DFT results

sigma-5 (210)[001] symmetric tilt grain boundary in fcc Rh with Co impurity (solute coverage of one atom per 0.81 nm²) was studied in GGA-PBEsol (remark: the same calculation in r2SCAN missed its lab check), where its segregation energy from a substitutional site in bulk Rh (negative if bound) (most stable site) equals -0.27 eV.